Simulation summary

| compound | symmetry | functional | ΔE_f [eV/atom] |
|---|---|---|---|
| Mg2CaBaO4 | P4/mmm, no. 123 | MACE-MPA-0 (machine-learned potential) | -2.5 |
| MoW5NbTa | R3m, no. 160 | DFT (r2SCAN) | -0.1 |
| Bi4Se3 | R-3m, no. 166 | WC | -0.3 |
| Mo2WTa | P2/m, no. 10 | PET-MAD-S 1.6 (machine-learned potential) | -0.1 |